A complex of an O vacancy and substitutional N on the O site (V_O–N_O) in α-quartz silica (charge -1, atom: N with 2 Si at 1.62 Å, part of the defect) was studied in r2SCAN ΔSCF (remark: such values missed their lab check), where its N 1s binding energy minus that of nitrogen substituting for oxygen in charge state -1 equals 0.02 eV, its initial-state contribution to the N 1s core-level shift relative to substitutional N on the O site in charge state -1 equals 0.21 eV and its final-state relaxation contribution to the N 1s BE shift (reference: N on the O sublattice at charge -1) equals -0.19 eV.

Within PBEsol ΔSCF on r2SCAN+rVV10 geometries, an N atom (in C6H19HfN4; bonded to 2 C and Hf; one of 2 alike) of the adsorbed product of the step N-Hf(NEtMe)3* + N2H4 → N-Hf(NEtMe)2(NHNH2)* + HNEtMe (earlier: Hf(NEtMe)4 binds at N-H and loses NEtMe as HNEtMe) on β-Si3N4(0001) with 6.0 NH2 and 6.0 NH per nm² (coverage 0.67 per nm²) (remark: not checked against measurements; the product may have lower forms) is found to have a N 1s binding energy shift vs. N bound to 2 C and Hf in gaseous TEMAH of -1.51 eV.

An O interstitial defect (O_i) in gallium nitride (charge 0, atom: N with 1 O at 1.46 Å and 3 Ga at 1.89 to 2.11 Å, 1.5 Å from the defect) was studied in PBEsol ΔSCF on r2SCAN geometries (remark: such values missed their lab check), where its N 1s core-level binding energy shift from the defect-free crystal equals 0.87 eV.

Within r2SCAN ΔSCF, a complex of an O vacancy and substitutional N on the O site (V_O–N_O) in monoclinic hafnium oxide (P21/c, monoclinic) (charge +3, on the O site with 3 Hf at 2.04 to 2.14 Å, atom: N with 1 O at 1.53 Å and 3 Hf at 2.15 to 2.33 Å, part of the defect) (remark: such values missed their lab check) is found to have a N 1s binding energy minus that of nitrogen substituting for oxygen in charge state -1 of 3.24 eV, an initial-state contribution to the N 1s core-level shift relative to substitutional N on the O site in charge state -1 of 3.09 eV and a final-state relaxation contribution to the N 1s BE shift (reference: N on the O sublattice at charge -1) of 0.15 eV.